According to r²SCAN, W diffusion via vacancies in tantalum hemicarbide in P-3m1, No. 164 (on Ta's site, paired with a vacancy of Ta, rich limits set by the pure elements or spontaneous vacancies, ignoring other compounds) (remark: this method missed its lab check; diffusion in real samples may be far faster) has a Ta-rich activation energy for diffusion via equilibrium vacancies of 9.13 eV and a C-rich activation energy for diffusion via equilibrium vacancies of 8.03 eV.